Task: estimate the r2SCAN+rVV10 result for TiPtS2Se2 (C2/m) (remark: doubtful: the gap is so narrow that the bands may be inverted).
Answer: hole mass (harmonic mean over directions) 0.199 m_e

Task: estimate the HLE17 result for Zn₄Sb₂IBr (I4̄, no. 82) (remark: doubtful).
Answer: hole mass (harmonic mean over directions) 0.500 m_e

Task: estimate the r²SCAN result for BiNa₂SbSe₄ (P2/m, no. 10) (remark: doubtful).
Answer: hole mass (harmonic mean over directions) 0.785 m_e

Q: What does AK13 give for Hf₄SnO₉ (C2, no. 5)?
A: The hole mass (harmonic mean over directions) is 3.091 m_e.

Q: What does r²SCAN give for BaO4IBr (Aea2)?
A: The hole mass (harmonic mean over directions) is 1.529 m_e and the highest zone-centre vibration of the computed cell is 739.5 cm⁻¹.

Q: What does r²SCAN give for Ta₂LuYO₈ (C2, no. 5)?
A: The hole mass (harmonic mean over directions) is 1.843 m_e, the highest zone-centre vibration of the computed cell is 822.3 cm⁻¹ and the energy of mixing from YTaO4 and LuTaO4 in the C2/c structure is 1.247 meV/atom.

Q: What does PBEsol give for HgCsBrICl (P2₁/m, no. 11)?
A: The hole mass (harmonic mean over directions) is 1.158 m_e, the shear modulus (Hill average) is 2.46 GPa, the Young's modulus (Hill average) is 6.51 GPa, the highest zone-centre vibration of the computed cell is 232.6 cm⁻¹, the Poisson's ratio (Hill average) is 0.321 and the longitudinal speed of sound in a polycrystal is 1.433 km/s.

Task: estimate the MS0 result for Mg2CdZn2Te5 (R3m).
Answer: hole mass (harmonic mean over directions) 0.341 m_e

Q: What does r2SCAN+rVV10 give for SnPtLuLi (F4̄3m, no. 216)?
A: The hole mass (harmonic mean over directions) is 0.225 m_e.

Task: estimate the r2SCAN+D3(BJ) result for InAlSe₄ (C2/m, no. 12).
Answer: hole mass (harmonic mean over directions) 0.600 m_e and highest zone-centre vibration of the computed cell 337.9 cm⁻¹

Q: What does PBEsol give for MgGa2Se4 (P-42m) (remark: doubtful)?
A: The hole mass (harmonic mean over directions) is 0.809 m_e.

Q: What does r²SCAN give for Ge5SiN8 (R-3m)?
A: The hole mass (harmonic mean over directions) is 0.770 m_e.

Q: What does r²SCAN give for Rb₃CsAs₄H₄ (P1, no. 1)?
A: The hole mass (harmonic mean over directions) is 0.546 m_e, the highest zone-centre vibration of the computed cell is 2032 cm⁻¹ and the energy of mixing from CsAsH and RbAsH in the C2/m structure is 4.113 meV/atom.

Task: estimate the WC result for BaHSI (P6₃mc, no. 186) (remark: doubtful).
Answer: hole mass (harmonic mean over directions) 2.496 m_e

Q: What does r2SCAN+D4 give for RbLi₂PSeS₃ (Cm, no. 8)?
A: The hole mass (harmonic mean over directions) is 1.761 m_e, the highest zone-centre vibration of the computed cell is 542.9 cm⁻¹ and the energy of mixing from Li2RbPS4 and Li2RbPSe4 in the I-42m structure is 2.286 meV/atom.

Task: estimate the PBEsol result for Ba₃BN₃ (P4/mmm, no. 123) (remark: doubtful).
Answer: hole mass (harmonic mean over directions) 0.499 m_e

Q: What does r2SCAN+rVV10 give for scandium aluminate (ScAlO₃) (Pmc2₁, no. 26)?
A: The hole mass (harmonic mean over directions) is 1.014 m_e.

Task: estimate the mBEEF result for Zn₄SSe₂Te (Pmm2, no. 25) (remark: doubtful).
Answer: hole mass (harmonic mean over directions) 0.331 m_e

Task: estimate the r²SCAN result for ZnHgMg₂Te₄ (P3m1, no. 156).
Answer: hole mass (harmonic mean over directions) 0.252 m_e

Task: estimate the r2SCAN+rVV10 result for Sb₈Te₅S₇ (Pm, no. 6).
Answer: hole mass (harmonic mean over directions) 0.587 m_e

Task: estimate the LDA result for InNaAg₂I₄ (P2/m, no. 10) (remark: doubtful).
Answer: hole mass (harmonic mean over directions) 0.376 m_e

Q: What does r2SCAN+D3(BJ) give for AlInTe₃ (C2/m, no. 12)?
A: The hole mass (harmonic mean over directions) is 0.545 m_e.

Task: estimate the r2SCAN+D3(BJ)-ATM result for Ca₂La₄SrBaO₁₀ (I422, no. 97).
Answer: hole mass (harmonic mean over directions) 3.311 m_e

Task: estimate the rVV10 result for ZnCdMg₂O₄ (Pmmm, no. 47).
Answer: hole mass (harmonic mean over directions) 0.841 m_e, shear modulus (Hill average) 72.50 GPa, Young's modulus (Hill average) 186.7 GPa, Poisson's ratio (Hill average) 0.288 and longitudinal speed of sound in a polycrystal 6.660 km/s